MnGa2Al6 (P-62m) | PET-OMat-S (machine-learned potential) | incompressibility: 85 GPa